## GaPt₂Hf in P6₃/mmc, (11-20)-plane biaxial strain: +1.5%
PET-OMAD-S (machine-learned potential) results
elastic strain energy: 5.811 meV per atom
mean in-plane stress (negative in compression): 3.613 GPa

## Cd3Zn2SeTe4 in I-4m2
SG4 results
electron effective mass m*: 0.07 m0

## InScCdO₄ in Imma
PBEsol results
transverse elastic wave velocity in the polycrystal: 2.839 km/s
Θ_D (elastic): 400.5 K

## V₂NP in P6₃/mmc
MS-PBEl results
E_f: -0.82 eV per atom

## AlScPAs in P-4m2
r²SCAN results
electron effective mass m*: 0.50 m0

## tetra-auricupride (CuAu)
LDA results
electronic DOS in a window of about ±0.2 eV centered on the Fermi energy: 0.274 states/eV per atom

## AcNaTe₂ in P6₃/mmc
PET-MAD-S 1.6 (machine-learned potential) results
E_f: -1.58 eV per atom

## NaSnSb in R3m
SCAN results
remark: doubtful: it includes the strain energy of another functional's geometry
E_f: -0.27 eV per atom

## Sb2S2Se in R-3m, at 2 GPa
SevenNet-0+D3(BJ) (machine-learned potential) results
V/N: 23.1 Å³/atom

## B1 cadmium monosulfide, ε_[111] = -0.5%, uniaxial
GLLB-SC results
calculated minimum direct energy gap: 2.401 eV
observed: unstrained CdS (greenockite, P63mc): band gap 2.4 eV

## Ca3P2 in P-3m1
PBEsol results
lowest q = 0 optical phonon frequency ν_opt (minus sign if imaginary): 142.6 1/cm

## beta-zirconium monosilicide, under uniaxial strain of +2.4% in the [010] direction, other dimensions fixed
HISS results
calculated band-gap energy: 0.00 eV
observed: unstrained ZrSi (B27, Pnma): band gap 0 eV (metallic, no gap)

## GaIn₃As₄ in P-4m2, (110)-plane biaxial strain: +1.5%
PET-OMAD-S (machine-learned potential) results
lowest q = 0 optical phonon frequency ν_opt (minus sign if imaginary): 45.76 1/cm

## AlScSi₂O₇ in C2, same cell size and shape as LuAlSi₂O₇
r2SCAN+rVV10 results
calculated band-gap energy: 4.84 eV

## CuNaBa₄O₆ in C2/m
PBEsol results
Θ_D (elastic): 316.7 K

## NiCa₂ in I4/mcm
r²SCAN results
E_f: 0.03 eV per atom

## Cu₄Mo in I4/m
PBEsol results
E_f: 0.30 eV per atom

## AgYGe in P6₃mc
MS-PBEl results
V/N: 21.0 Å³/atom

## NiPt₅ in P4/mmm
HISS results
electronic DOS in a window of about ±0.2 eV centered on the Fermi energy: 0.446 states/eV per atom
spin polarization around the Fermi energy: -46.68 %
maximum local spin moment: 1.425 μB

## CuPd₂Fe in P4/mmm, ε_[001] = -0.75%, uniaxial
HSE06 results
remark: doubtful: the cells may be in different spin or electronic states, so their differences needn't come from the stated change; without LO-TO splitting
highest phonon wavenumber at q = 0 (without LO–TO splitting): 235 1/cm

## Li₂Rb₂GeO₄ in C2/m
LDA results
m_h* (harmonic average over directions): 1.914 m0

## AlGa₆InN₈ in P-42m
PBEsol results
lowest q = 0 optical phonon frequency ν_opt (minus sign if imaginary): 124.4 1/cm
isotropic average of the lattice thermal conductivity tensor at 300 K: 68.75 W m-1 K-1
basal-plane (⊥ c) lattice thermal conductivity at T = 300 K: 72.35 W m-1 K-1
lattice contribution to the c-axis thermal conductivity at 300 K: 61.55 W m-1 K-1
orientation-averaged phonon thermal conductivity at 300 K for isotopically pure material: 72.39 W m-1 K-1

## Pb₅SnC₂ in I-4
SOGGA results
remark: doubtful: it includes the strain energy of another functional's geometry
E_f: 1.00 eV per atom

## BiCa₂SbO₆ in R-3
PBEsol results
calculated band-gap energy: 2.56 eV

## eta-AuSn4 in Ccce, +1.6% uniaxial strain along [001]
PBEsol results
electronic DOS in a window of about ±0.2 eV centered on the Fermi energy: 0.451 states/eV per atom
elastic strain energy: 1.133 meV per atom
uniaxial stress σ (positive in tension): 0.962 GPa

## PrNaSe₂ in R-3m
PET-OMat-S (machine-learned potential) results
V/N: 28.3 Å³/atom

## AuPtCaSr in F-43m
HSE06 results
V/N: 24.6 Å³/atom

## Cu5Ge in R32, +2.4% biaxial strain in the (0001) plane
r²SCAN results
V/N: 12.4 Å³/atom

## Li₂RbSbBr₆ in R-3, (0001)-plane biaxial strain: +1.6%
MS2 results
elastic strain energy: 1.723 meV per atom
mean in-plane stress (negative in compression): 0.508 GPa

## Zn₅SSe₂Te₂ in R3m
LDA results
V/N: 18.8 Å³/atom

## Al₅As₃Sb₂ in R3m
PBEsol results
remark: without LO-TO splitting
highest phonon wavenumber at q = 0 (without LO–TO splitting): 371 1/cm

## Ga₃Zn₂La in P6/mmm
LAK results
electronic DOS in a window of about ±0.2 eV centered on the Fermi energy: 0.389 states/eV per atom